Q: What does r2SCAN molecular dynamics give for the recoil ejection of Br from the surface of reconstructed amorphous Al₂O₃ with OH, then OH replaced by Br at 0.9 per nm² (individual trajectory of bromine recoiling perpendicularly outward from 0.55 Å below the slab's highest atom, initial kinetic energy 6.992 eV, 1 Br–Al bond to the surface, 0 K, 1.11 nm² cell) (remark: the fragment may still share charge with the slab where its flight was stopped; a learned potential made the glass)?
A: The kinetic energy of Br along the surface normal at t = 13.3 fs is 6.33 eV, the kinetic energy of Br along the surface normal at t = 26.8 fs is 5.34 eV, the kinetic energy of Br along the surface normal at t = 40.3 fs is 4.50 eV, the kinetic energy of Br along the surface normal at t = 56.8 fs is 3.72 eV, the kinetic energy of Br along the surface normal at t = 73.3 fs is 3.17 eV and the kinetic energy of Br along the surface normal at t = 92.8 fs is 2.69 eV.